Calculations on a platinum-on-copper substitution in Pd-Cu-Al compound PdCuAl2 (space group P4/mmm) (1/8 substitution) with r²SCAN yield a unit-cell parameter a of 4.247 Å, a c lattice constant of 3.036 Å, an average nearest-neighbor distance at the 8-coordinate dopant site of 2.626 Å and a volumetric strain based on volume per atom of 0.669 %.

With r²SCAN, we obtain for Ti substituting for Al (site 1 of 2) in Ba2AlTaO6 (space group R-3m) (1 in 4) a unit-cell parameter a of 5.789 Å, a c lattice constant of 28.29 Å, an average nearest-neighbor distance at the 6-coordinate dopant site of 2.022 Å and a volumetric strain based on volume per atom of 1.718 %.

With rVV10, we obtain for a lead-on-gallium substitution (site 3 of 8) in Ga8Te4Se3S (space group P1) (1/16 substitution) a unit-cell parameter a of 4.036 Å, a unit-cell edge length b of 6.976 Å, a c lattice constant of 16.97 Å, an average nearest-neighbor distance at the 4-coordinate dopant site of 2.846 Å and a volumetric strain based on volume per atom of 2.268 %.

With r²SCAN, we obtain for Se substituting for N (next to 1 Hf and 5 Ti) in HfTi2VN4 (space group P4mm) (1 in 16) a unit-cell parameter a of 3.102 Å, a c lattice constant of 8.821 Å, an average nearest-neighbor distance at the 6-coordinate dopant site of 2.456 Å and a volumetric strain based on volume per atom of 6.681 %.

Calculations on Au substituting for Ir (site 1 of 3) in La2Ir4NiGe3 (space group P-4m2) (1 in 12) with r²SCAN yield a unit-cell parameter a of 4.217 Å, a c lattice constant of 10.37 Å, an average nearest-neighbor distance at the 4-coordinate dopant site of 2.608 Å and a volumetric strain based on volume per atom of 0.868 %.

Calculations on an arsenic-on-tellurium substitution in Cu2ZnSiS2Te2 (space group Fmm2) (1/8 substitution) with r²SCAN yield a unit-cell parameter a of 7.694 Å, a unit-cell edge length b of 8.019 Å, a c lattice constant of 11.22 Å, an average nearest-neighbor distance at the 4-coordinate dopant site of 2.349 Å and a volumetric strain based on volume per atom of -1.766 %.

With r²SCAN, we obtain for delta-MoN (space group P6_3mc) a unit-cell parameter a of 5.738 Å and a c lattice constant of 5.637 Å. In experiments on MoN (P63mc), a = 5.725, c = 5.608 Å (hexagonal, superstructure cell with doubled axes).

With r²SCAN, we obtain for a silicon-on-nitrogen substitution in calcium magnesium nitride CaMg2N2 (space group P-3m1) (1/12 substitution) a unit-cell parameter a of 3.589 Å, a c lattice constant of 6.251 Å, an average nearest-neighbor distance at the 4-coordinate dopant site of 2.534 Å and a volumetric strain based on volume per atom of 6.621 %.

With r²SCAN, we obtain for the Ag-Zn-Ga compound Ag12Zn3Ga (space group P4/mmm) a unit-cell parameter a of 4.089 Å and a c lattice constant of 15.88 Å.

Calculations on a bismuth-on-cobalt substitution in manganese cobalt germanide Mn2CoGe (space group F-43m) (1/8 substitution) with r²SCAN (remark: doubtful: the run may have ended in a false, metastable or unconverged electronic or spin state) yield a unit-cell parameter a of 6.045 Å, an average nearest-neighbor distance at the 8-coordinate dopant site of 2.922 Å and a volumetric strain based on volume per atom of 4.992 %.

With r²SCAN, we obtain for an antimony-on-zinc substitution (site 1 of 3) in cadmium mercury zinc selenide CdHgZn6Se8 (space group P-42m) (16.7% Sb doping) a unit-cell parameter a of 5.797 Å, a c lattice constant of 12.29 Å, an average nearest-neighbor distance at the 4-coordinate dopant site of 2.864 Å and a volumetric strain based on volume per atom of 6.510 %.

With HSE06, we obtain for an arsenic-on-nitrogen substitution in ZnCN2 (space group C2) (1/16 substitution) a unit-cell parameter a of 9.183 Å, a c lattice constant of 5.364 Å, an average distance from the dopant atom to the nearest neighboring atom of 1.802 Å and a volumetric strain based on volume per atom of 5.127 %.